InSSbSn (11-20) (space group R3m), t_film = 7.1 Å
functional: HISS+SOC
computed band gap: 1.14 eV

HfMoN4Ti2 (space group P-3m1), neutral Va_N (next to 3 Mo and 3 Ti), relative to the pure elements, supercell of 32 atoms
functional: DFT-HSE06
remark: doubtful: it includes the strain energy of another functional's geometry
formation energy: 3.06 eV

Co8Nb3Ta (space group P3m1)
functional: DFT-r2SCAN
density of states within about 0.4 eV of the Fermi level: 1.156 states/eV per atom
spin polarisation near the Fermi level: -18.77 %
largest spin moment on one atom: 1.794 μB

Bi2HfMgPt2 (space group I-42d)
functional: DFT-HSE06
remark: doubtful: it includes the strain energy of another functional's geometry
formation energy: -0.81 eV/atom

PtS (space group P42/mmc), neutral Pt vacancy, under +1.5% of biaxial strain in the (001) plane, 32-atom cell, Pt-rich
functional: optB88-vdW
remark: doubtful: it includes the strain energy of another functional's geometry
formation energy: 2.05 eV

TiW6 (space group R-3)
functional: PET-OMAD-S (machine-learned potential)
elastic constant C44: 98.79 GPa
Poisson's ratio (Hill average): 0.328
longitudinal speed of sound in a polycrystal: 4.776 km/s
transverse speed of sound in a polycrystal: 2.415 km/s
elastic Debye temperature: 322.2 K

In2AlNAs2 (space group P3m1), (11-20) surface, 7.9 Å film
functional: SG4
ionization potential: 4.95 eV

BaGePd3 (space group Imma), Au_Pd (site 2 of 2), 1/18 substitution
functional: optB88-vdW
remark: doubtful: it includes the strain energy of another functional's geometry
substitution energy: 0.16 eV

AuBaSbTe3 (space group P21/m)
functional: vdW-DF2
remark: doubtful: the gap is so narrow that the bands may be inverted
hole mass (harmonic mean over directions): 0.977 m_e

Cl2PRh (space group P3m1), two-dimensional crystal, 2 ML
functional: vdW-DF2
computed smallest direct gap: 1.204 eV

In2Li2STe3 (space group C2)
functional: BEEF-vdW
computed widest gap near the Fermi level: 1.504 eV
computed gap between filled and empty levels: 1.504 eV

Al4Ga3MgSr2 (space group C222)
functional: r²SCAN+D3(BJ)
density of states within about 0.4 eV of the Fermi level: 0.234 states/eV per atom

GeSi5 (space group Cc), neutral Va_Si (site 2 of 5), calculated in a cell of 72 atoms
functional: DFT-r2SCAN
mean outward shift of the defect site's first shell of neighbours: -0.147 Å
largest shift of a host atom: 0.220 Å

Al6Cu5Ni (010) (space group Cmmm), t_film = 12.3 Å
functional: DFT-r2SCAN
surface energy: 0.95 J/m2

MgPd2Pt5 (100) (space group I4/mmm), t_film = 5.8 Å
functional: r²SCAN+SOC
density of states within about 0.2 eV of the Fermi level: 1.232 states/eV per atom

AlC4CrTa6 (space group P-6m2)
functional: mBEEF
density of states within about 0.4 eV of the Fermi level: 0.317 states/eV per atom

Mn3Nb2Pt (space group R-3m), Au_Pt, 1/4 substitution
functional: DFT-r2SCAN
lattice constant a: 4.741 Å
lattice constant c: 12.84 Å
mean distance from the doped site to its 12 nearest neighbours: 2.692 Å
change in volume per atom: 0.508 %

N2PtY2 (space group I4/mmm), neutral Pt_Y, relative to the pure elements, supercell of 25 atoms
functional: DFT-HSE06
remark: doubtful: it includes the strain energy of another functional's geometry
formation energy: 6.92 eV

CaRb2Se4Sn2 (space group C2/m)
functional: PET-OMat-S (machine-learned potential)
shear modulus (Hill average): 9.11 GPa
Young's modulus (Hill average): 23.70 GPa
Poisson's ratio (Hill average): 0.301
longitudinal speed of sound in a polycrystal: 2.751 km/s
transverse speed of sound in a polycrystal: 1.468 km/s
elastic Debye temperature: 151.7 K

B4TaW2 (space group Immm)
functional: rev-vdW-DF2
remark: doubtful: it includes the strain energy of another functional's geometry
formation energy: -0.51 eV/atom

Au4Mg3Y2 (10-10) (space group P-3m1), t_film = 16.4 Å
functional: DFT-PBEsol
remark: doubtful: the cells may differ in a second way, such as a distortion that only some of them made, so their differences needn't come from the stated change
surface energy: 1.12 J/m2

Hf5Mn4Ru (110) (space group P4/mmm), t_film = 6.7 Å
functional: DFT-r2SCAN
mean distance to the nearest neighbour: 2.744 Å
distance between the film's outermost nuclei: 4.620 Å
shortest distance between two atoms: 2.663 Å

AuInScZn (space group F-43m)
functional: optB88-vdW
remark: doubtful
density of states within about 0.2 eV of the Fermi level: 0.376 states/eV per atom
mean Fermi velocity: 7.040 10⁵ m/s

Mg2Cd4SeTe5 (space group P3m1), As substituting for Te (site 1 of 5), 1 in 15
functional: PBEsol+D3
remark: doubtful
net spin moment of the cell: 0.432 μB
largest spin moment on one atom: 0.126 μB